DFT results

[r2SCAN meta-GGA] Cd9 Ge1 In14 S32 in C2/m: shear modulus G = 24 GPa, modulus of elasticity = 65 GPa
[r2SCAN meta-GGA] C5 Ti2 V4 in C2/m: shear modulus G = 177 GPa, modulus of elasticity = 425 GPa
[r²SCAN+rVV10] I2 Sn1 in P-3m1: shear modulus G = 8 GPa, modulus of elasticity = 20 GPa
[r2SCAN meta-GGA] Co4 Si4 Zr3 in Immm: shear modulus G = 116 GPa, modulus of elasticity = 284 GPa